DFT results

When CdSiP2 (space group I-42d) (+2.4% uniaxial strain along [110]) is calculated with HSE06, the computed direct band gap is 1.853 eV. When unstrained CdSiP2 (chalcopyrite, I-42d) is measured, the smallest direct gap is 2.71 eV (90 K, thermoreflectance).